Calculated properties

NiGaF6 in R-3 by r2SCAN+U => theoretical density 4.42 g/cm^3, formation energy with respect to competing phases 31 meV atom⁻¹
NiPCl$_7$ in P6$_3$ by r²SCAN => theoretical density 2.37 g/cm^3, formation energy with respect to competing phases 13 meV atom⁻¹, energy of cohesion 2.75 eV/atom
CuFeBr4 in P-42c by r2SCAN+rVV10 => theoretical density 4.40 g/cm^3, formation energy with respect to competing phases -26 meV atom⁻¹, energy of cohesion 3.09 eV/atom
CsAgCoF5 in C2/c by r²SCAN => theoretical density 4.92 g/cm^3, formation energy with respect to competing phases 9 meV atom⁻¹, energy of cohesion 3.79 eV/atom
Na$_2$La$_2$Sb$_2$O in I4/mmm by r2SCAN+rVV10 => theoretical density 5.40 g/cm^3, formation energy with respect to competing phases 57 meV atom⁻¹, energy of cohesion 4.37 eV/atom
Hf$_2$B$_2$C in R$\bar{3}$m by PBE => theoretical density 11.77 g/cm^3, formation energy with respect to competing phases 27 meV atom⁻¹, energy of cohesion 7.58 eV/atom, DOS at E$_F$ 0.09 per eV per atom
sodium nickel fluoride in Cmcm by r2SCAN+rVV10 => theoretical density 4.27 g/cm^3, formation energy with respect to competing phases 12 meV atom⁻¹, energy of cohesion 4.33 eV/atom
MoP$_3$S$_2$ in P$\bar{3}$m1 by r2SCAN+rVV10 => theoretical density 3.58 g/cm^3, formation energy with respect to competing phases 28 meV atom⁻¹, energy of cohesion 4.27 eV/atom